Simulation summary

Crystal, System, Theory, Remark, "Ionisation energy (from the bulk band edge, mean of both faces) [eV]"
a free-standing (100) film of 6 cation layers cut from antipolar orthorhombic (Pbca) Hf0.5Zr0.5O2, "indexed on a 10.0 × 5.2 × 5.1 Å cell, Hf and Zr in alternate planes, with 1 × (O replaced by 2 Cl) on each face per 27 Å² cell", HSE06 on r2SCAN+rVV10 geometries, this method missed its lab check; the k-mesh can miss a band edge, 9.77